## CCHCHCC on Al/Co-terminated CoAl(110)
rev-vdW-DF2 results
shortest C–Co bond length between adsorbate and surface: 1.78 angstrom
shortest C–Al bond length between adsorbate and surface: 2.41 angstrom
d_max(C-C) within the adsorbate: 1.42 angstrom
intra-adsorbate C–H bond length: 1.09 angstrom